DFT results

At the rev-vdW-DF2 level, Al(CH₃)₂F* dissociation into Al(CH₃)F* and CH₃* on Rh(211) (remark: this method missed its lab check) shows an activation barrier from the adsorbed reactant of 0.00 eV and an energy of the transition state relative to the gas-phase reactant of -2.34 eV.
At the rev-vdW-DF2 level, CH₃N(CH)CH₃* → CH₃N(CH)CH₂* + H* on Al/Ru-terminated RuAl(110) (remark: this method missed its lab check) shows an activation barrier from the adsorbed reactant of 0.66 eV.
At the RPBE//rev-vdW-DF2 level, the reaction Ru(tmm)(CO)3* → Ru(CO)3* + tmm* on Ru(10-15) precovered with 8.9 CO per nm² (1.69 nm² cell, tmm: trimethylenemethane) (remark: an adsorbed state may be short-lived; the saddle has no imaginary mode on a rigid slab; the reactant is unbound in this method, so this means little) shows an activation barrier from the adsorbed reactant of 0.61 eV.
At the optB88-vdW//rev-vdW-DF2 level, the reaction CH3CHCH3* → CH3CCH3* + H* on Al/Cu-terminated η2-CuAl(001) (axes b < c < a) (remark: the same calculation in rev-vdW-DF2 missed its lab check) shows an activation barrier from the adsorbed reactant of 1.52 eV.
According to optB88-vdW//rev-vdW-DF2, the reaction CH2NH2* → CH2NH* + H* on Al/Cu-terminated θ-CuAl2(101) (remark: the same calculation in rev-vdW-DF2 missed its lab check) has an activation barrier from the adsorbed reactant of 1.15 eV.
At the optB88-vdW//rev-vdW-DF2 level, Ti(CH₃)Cl₃(a) → Ti(CH₂)Cl₃(a) + H(a) on Si-terminated C54-TiSi₂(111) with 8.8 atoms/nm² of predeposited Si (in-plane cell area 1.36 nm²) (remark: the same calculation in rev-vdW-DF2 missed its lab check on clean surfaces' barriers; only an estimate, as no saddle converged) shows an activation barrier from the adsorbed reactant of 0.94 eV and an energy of the transition state relative to the gas-phase reactant of 0.33 eV.
At the rev-vdW-DF2 level, the reaction HCOOH* → HCO* + OH* on Ir(111) precovered with 1.9 (Cp) per nm² (1.61 nm² cell) (remark: this method missed its lab check on clean surfaces' barriers; the layer has a lower arrangement that the search missed) shows an activation barrier from the adsorbed reactant of 0.29 eV and a reverse activation barrier from the separately adsorbed products of 0.31 eV.
At the r2SCAN+rVV10//rev-vdW-DF2 level, SiH₂I₂* → SiHI₂* + H* on the Si-terminated Mo₅Si₃(110) surface (remark: the same calculation in rev-vdW-DF2 missed its lab check; it probably has a faster way to split; further bonds break past the saddle) shows an activation barrier from the adsorbed reactant of 0.97 eV and an energy of the transition state relative to the gas-phase reactant of -1.13 eV.